DFT results

| Formula | Case | Method | Remark | Quadrupole coupling C_Q of ¹⁷O [MHz] |
|---|---|---|---|---|
| amorphous In-Ga-Zn oxide (In:Ga:Zn = 5:1:3) | O atom (bonded to 1 In, 1 Ga and 1 Zn; 3.21 Å from the defect) at an O vacancy (charge 0; the missing O was bonded to 2 In, 1 Ga and 1 Zn; nearest metals Ga at 1.8 Å, In at 2.1 Å, In at 2.1 Å, Zn at 2.5 Å and Ga at 3.5 Å) | LAK on r2SCAN geometries | such values missed their lab check; a learned potential made the glass | 4.84 |